PBEsol on HSE06 geometries run on AlN, (B_Al–Zr_Al) defect complex, charge 0, spin 1/2, about C1 symmetry, nucleus: Al with 4 N at 1.87 to 1.94 Å, 2.89 Å from the atom with the most spin finished: ²⁷Al quadrupolar coupling constant = -4.39 MHz, Voronoi spin population of the atom = 0.061 electrons